{"compound": "bare Au(111)", "system": "ordered monolayer of the thiol C6H5F9S (R-SH → RS* + ½ H2, R = 1H,1H,2H,2H-perfluorohexyl), 2.29 molecules per nm², 1 per cell", "method": "rev-vdW-DF2", "remark": "this kind of calculation missed its lab check; without the metal adatoms that real thiolates bind; such tilts were far too large; without the herringbone reconstruction", "off-normal tilt of the molecular chains [deg]": 64}
{"compound": "bare α-Al2O3(0001)", "system": "ordered monolayer of the carboxylic acid C8H8O2 (R-COOH → RCOO* + H*, R = benzyl, H* on a surface anion), 2.56 molecules per nm², 1 per cell", "method": "rev-vdW-DF2", "remark": "this kind of calculation missed its lab check; such tilts were far too large", "off-normal tilt of the molecular chains [deg]": 104}
{"compound": "bare (10-10)-oriented AlN surface", "system": "ordered monolayer of the sulfonic acid C8H18O3S (R-SO3H → RSO3* + H*, R = octyl, H* on a surface anion), 3.24 molecules per nm², 1 per cell", "method": "rev-vdW-DF2", "remark": "this kind of calculation missed its lab check; such tilts were far too large", "off-normal tilt of the molecular chains [deg]": 50}
{"compound": "bare Pt(111)", "system": "ordered monolayer of the phosphonic acid C4H11O3P (R-PO(OH)2 → RPO3* + H2, R = butyl), 5 molecules per nm², 1 per cell", "method": "rev-vdW-DF2", "remark": "this kind of calculation missed its lab check; such tilts were far too large", "off-normal tilt of the molecular chains [deg]": 38}